Calculations on Pt2Se3S (P2/m) with rev-vdW-DF2 yield an electronic density of states near the Fermi level (within about 0.4 eV) of 0.205 states/eV per atom and an excess enthalpy over a mechanical mixture of R-3m PtS2 and R-3m PtSe2 of 4.544 meV/atom.
With HSE06 hybrid DFT, we obtain for a V_{Mo}^× center (site 3 of 3) in rhombohedral WMo5N6 (R32) (calculated in a cell of 48 atoms) an electronic density of states near the Fermi level (within about 0.4 eV) of 0.406 states/eV per atom.
Calculations on a V_{Zn}^× center in tetragonal MgAg5Zn2 (I4/mcm) (relative to the pure elements, supercell of 32 atoms) with GGA-PBEsol (remark: doubtful) yield a ΔEf of 0.60 eV.
With HSE06 hybrid DFT, we obtain for the (101) surface of NdZnAsO (P4/nmm) (3.6 Å film) a net magnetic moment μ of 0.75 μB per atom.
With GGA-PBEsol, we obtain for a neutral Zr vacancy in ScHf2ZrN4 (P2/m) (32-atom cell) an electronic density of states near the Fermi level (within about 0.4 eV) of 0.229 states/eV per atom.
With AM05, we obtain for a Cd_{Ag} center in tetragonal La2AgBi (P4/mmm) (1 out of 8) (remark: doubtful: it includes the strain energy of another functional's geometry) a substitutional energy of -0.22 eV.
Calculations on a V_{Se}^× center (site 9 of 9) in monoclinic Hf4SnSe9Te (Cm) (relative to the pure elements, supercell of 30 atoms) with r2SCAN+rVV10 (remark: doubtful: it includes the strain energy of another functional's geometry) yield a ΔEf of 3.37 eV.
With DFT-LDA, we obtain for a Mn_{Cu} center in tetragonal Sr2Cu (I4/mcm) (1 out of 8) a substitutional energy of 1.61 eV.
Calculations on an Ag_{Pt} center (6-fold site) in rhombohedral RbPt2S3 (R-3m) (1 out of 8) with GGA-PBEsol yield a substitutional energy of 2.07 eV.
With HSE06 hybrid DFT, we obtain for the (110) surface of La2CoPtGe4 (Amm2) (6.1 Å film) an electronic density of states near the Fermi level (within about 0.2 eV) of 0.300 states/eV per atom.
Calculations on the (11-20) surface of SrZrPI (R3m) (4.0 Å film) with r2SCAN meta-GGA yield an ionisation energy of 2.61 eV.
With HSE06 hybrid DFT, we obtain for a neutral Co-on-Fe antisite in Mg2FeCo3 (R-3m) (24-atom cell) an electronic density of states near the Fermi level (within about 0.4 eV) of 0.269 states/eV per atom, a spin polarization P close to the Fermi level of -3.93 %, a net μ_spin per cell of 31.34 μB and a largest atomic spin magnetic moment of 3.268 μB.